Computed values

[r²SCAN+rVV10] VN3S2Cl2 in No. 2: zz component of the V electric-field-gradient tensor in its principal axis system = -5.51 ×10²¹ V/m², EFG asymmetry parameter η at the V site = 0.70, V NQCC (absolute value) = 6.93 MHz, position of the highest-frequency peak in the vanadium NQR spectrum = 1.41 MHz
[r2SCAN] CuAu5Ge in No. 15: zz component of the Cu electric-field-gradient tensor in its principal axis system = -2.12 ×10²¹ V/m², EFG asymmetry parameter η at the Cu site = 0.50, Cu NQCC (absolute value) = 11.3 MHz, position of the highest-frequency peak in the copper NQR spectrum = 5.89 MHz, zz component of the Ge electric-field-gradient tensor in its principal axis system = -7.30 ×10²¹ V/m², EFG asymmetry parameter η at the Ge site = 0.20
[r2SCAN] Y2InC in No. 194: zz component of the Y electric-field-gradient tensor in its principal axis system = 1.40 ×10²¹ V/m², EFG asymmetry parameter η at the Y site = 0.00, zz component of the In electric-field-gradient tensor in its principal axis system = -33.5 ×10²¹ V/m², EFG asymmetry parameter η at the In site = 0.00, In NQCC (absolute value) = 625 MHz, position of the highest-frequency peak in the indium NQR spectrum = 104 MHz
[r2SCAN] EuIrAgH6 in No. 216: zz component of the Eu electric-field-gradient tensor in its principal axis system = 0.00 ×10²¹ V/m², zz component of the Ir electric-field-gradient tensor in its principal axis system = 0.00 ×10²¹ V/m², zz component of the Ag electric-field-gradient tensor in its principal axis system = 0.00 ×10²¹ V/m², zz component of the H electric-field-gradient tensor in its principal axis system = 1.10 ×10²¹ V/m², EFG asymmetry parameter η at the H site = 0.28, H NQCC (absolute value) = 0.076 MHz
[r2SCAN] Ca2NiPdSn4 in Amm2: zz component of the Ni electric-field-gradient tensor in its principal axis system = 1.66 ×10²¹ V/m², EFG asymmetry parameter η at the Ni site = 0.14, Ni NQCC (absolute value) = 6.50 MHz, position of the highest-frequency peak in the nickel NQR spectrum = 3.26 MHz, zz component of the Pd electric-field-gradient tensor in its principal axis system = -2.52 ×10²¹ V/m², EFG asymmetry parameter η at the Pd site = 0.72
[r²SCAN+rVV10] Mg2SnBr6 in P-31m: zz component of the Br electric-field-gradient tensor in its principal axis system = -5.12 ×10²¹ V/m², EFG asymmetry parameter η at the Br site = 0.00, Br NQCC (absolute value) = 38.2 MHz, position of the highest-frequency peak in the bromine NQR spectrum = 19.1 MHz
[r2SCAN] Y5Co2Al2 in No. 55: zz component of the Co electric-field-gradient tensor in its principal axis system = -2.35 ×10²¹ V/m², EFG asymmetry parameter η at the Co site = 0.87, Co NQCC (absolute value) = 23.9 MHz, position of the highest-frequency peak in the cobalt NQR spectrum = 4.71 MHz, zz component of the Al electric-field-gradient tensor in its principal axis system = -1.14 ×10²¹ V/m², EFG asymmetry parameter η at the Al site = 0.44
[r2SCAN] Y5Sc4 in I4/mmm: zz component of the Sc electric-field-gradient tensor in its principal axis system = -0.36 ×10²¹ V/m², EFG asymmetry parameter η at the Sc site = 0.91, Sc NQCC (absolute value) = 1.89 MHz, position of the highest-frequency peak in the scandium NQR spectrum = 0.369 MHz
[r2SCAN] TlBeMnS3 in No. 63: zz component of the Tl electric-field-gradient tensor in its principal axis system = 9.66 ×10²¹ V/m², EFG asymmetry parameter η at the Tl site = 0.99, zz component of the Be electric-field-gradient tensor in its principal axis system = 0.042 ×10²¹ V/m², EFG asymmetry parameter η at the Be site = 0.36, Be NQCC (absolute value) = 0.053 MHz, position of the highest-frequency peak in the beryllium NQR spectrum = 0.027 MHz
[r2SCAN] V4Ge2N in No. 55: zz component of the Ge electric-field-gradient tensor in its principal axis system = -11.0 ×10²¹ V/m², EFG asymmetry parameter η at the Ge site = 0.30, Ge NQCC (absolute value) = 52.0 MHz, position of the highest-frequency peak in the germanium NQR spectrum = 8.61 MHz, zz component of the N electric-field-gradient tensor in its principal axis system = -0.67 ×10²¹ V/m², EFG asymmetry parameter η at the N site = 0.16
[r2SCAN] ordered Mg2In2.5Ga0.5 in No. 2: zz component of the Ga electric-field-gradient tensor in its principal axis system = 3.07 ×10²¹ V/m², EFG asymmetry parameter η at the Ga site = 0.54, Ga NQCC (absolute value) = 12.7 MHz, position of the highest-frequency peak in the gallium NQR spectrum = 6.65 MHz
[r²SCAN+rVV10] Rb2BiScTe4 in No. 10: zz component of the Bi electric-field-gradient tensor in its principal axis system = 5.22 ×10²¹ V/m², EFG asymmetry parameter η at the Bi site = 0.53, Bi NQCC (absolute value) = 53.3 MHz, position of the highest-frequency peak in the bismuth NQR spectrum = 8.67 MHz, zz component of the Sc electric-field-gradient tensor in its principal axis system = -0.50 ×10²¹ V/m², EFG asymmetry parameter η at the Sc site = 0.93